Tl2Te (Fm-3m)
functional: r2SCAN+rVV10
ΔHf: -0.21 eV per atom
measured: Tl2Te (C2/c): formation enthalpy -19.2 kcal/mol (298 K)

Mn₂VO₄ (Cm)
functional: r2SCAN+U
ΔHf: -2.17 eV per atom

Ni₃MnCl₈ (R3̄m)
functional: r2SCAN+U+rVV10
ΔHf: -1.18 eV per atom

Ca₃Ac₂Ta₂N₆ (I4/mmm)
functional: r2SCAN
ΔHf: -1.24 eV per atom

ThHfTe5 (P21/m)
functional: r2SCAN+rVV10
ΔHf: -1.05 eV per atom

LiCaSb (F4̄3m)
functional: HSE06
ΔHf: -0.89 eV per atom

La₃VO₅(OH)₃ (P2₁/m)
functional: r2SCAN+U+rVV10
ΔHf: -2.83 eV per atom

LiFePd₂ (P4/mmm)
functional: r2SCAN
ΔHf: -0.28 eV per atom

SmZn (Pm3̄m)
functional: PBE
ΔHf: -0.33 eV per atom

Gd2CS (R-3m)
functional: PBE
ΔHf: -1.23 eV per atom

TiTaCN (R-3m)
functional: r2SCAN
ΔHf: -1.21 eV per atom

GdY₃S₃ (Pm3̄m)
functional: r2SCAN
ΔHf: -1.90 eV per atom